transition-state theory on rev-vdW-DF2//r2SCAN+rVV10 (no better than guessing on published processes) run on pristine NiAl(110) against an amorphous SiO₂ surface carrying 4.1 OH groups per nm², initial uptake of HfCl4 after the inhibitor aniline (100 Pa; a full layer wherever it stays), p_precursor = 10 Pa (remark: this method missed its lab check on sticking probabilities; first steps on ideal surfaces, not a film's selectivity; one patch of a glass that a learned potential made; the limits are for a further step that takes 1 s or no time; the slab has a lower form; this approach missed its lab check on selectivity; uptake on NiAl(110) may be too high) finished: lower-bound log₁₀ uptake-rate ratio, NiAl(110)/SiO₂, at 150 °C = -23.1, lower-bound log₁₀ uptake-rate ratio, NiAl(110)/SiO₂, at 250 °C = -7.3, lower-bound log₁₀ uptake-rate ratio, NiAl(110)/SiO₂, at 350 °C = -8.1, upper bound of the log10 uptake-rate ratio of NiAl(110) to SiO₂ at 150 °C = -16.6, upper bound of the log10 uptake-rate ratio of NiAl(110) to SiO₂ at 250 °C = 0.4, upper bound of the log10 uptake-rate ratio of NiAl(110) to SiO₂ at 350 °C = 1.0